crystal, symmetry, system, method, remark, result
Y2IrNiAl, "Imm2, #44", "neutral Y vacancy (V_Y), 30-atom cell", PBEsol, -, density of states within about 0.4 eV of the Fermi energy 0.691 states/eV per atom
La2Rh3Co2B4, "Fmmm, #69", "neutral La vacancy (V_La), 33-atom cell, from the pure elements", r2SCAN, -, E_f 2.82 eV
Pd6CuGa5(001), "P2/m, #10", 12.3 Å film, HSE12s, -, calculated electronic band gap 0.00 eV
beta-TiCu4(100), -, 8.9 Å film, r2SCAN+D3(BJ), -, workfunction 4.31 eV
CaLa4Te5(100), "I4/mmm, #139", 9.0 Å film, PBEsol, -, surface energy σ 0.79 J m⁻²
Cd3Zn3S2Se4, "Pm, #6", "Te incorporated on the S sublattice (Te_S) (next to 2 Cd and 2 Zn), 1 in 4", LDA, doubtful: it includes the strain energy of another functional's geometry, ΔE_sub 1.16 eV
Mg2FeRh4Ge, "P4/mmm, #123", "neutral Fe vacancy (V_Fe), 32-atom cell", r2SCAN, -, "avg. 1NN radial relaxation around the defect (+ outward, − inward) 0.045 Å; largest host-atom relaxation distance 0.058 Å"
SrNi2Ga2(101), "I4/mmm, #139", 11.5 Å film, r2SCAN+rVV10, -, density of states within about 0.2 eV of the Fermi energy 0.526 states/eV per atom